Computed values

We ran PBEsol on TiSi2C3 (P3m1, no. 156) and found that its single-crystal elastic constant C13 is 91.37 GPa, its single-crystal elastic constant C33 is 422.0 GPa, its single-crystal elastic constant C44 is 32.82 GPa, its Poisson's ratio νH in the Hill approximation is 0.321, its isotropic aggregate VP is 9.407 km s⁻¹ and its polycrystalline shear wave velocity is 4.828 km s⁻¹. We ran HISS+SOC on In3Ga2AsSb4 (R3m, no. 160) (uniaxial strain ∥ [0001]: -1.5%) and found that its calculated bandgap is 0.27 eV.